CH2CHCHCH on Ru(10-11) was studied in rev-vdW-DF2, where its net Bader charge of the adsorbate equals -0.65 e, its work-function difference between the surface with and without the adsorbate, one adsorbate per 0.93 nm² equals -0.69 eV and its maximum harmonic vibrational wavenumber of the adsorbate equals 3011 cm⁻¹.